Na4CrO2F3 (space group P21/m); r²SCAN+rVV10; volume: 11.0 Å³ per atom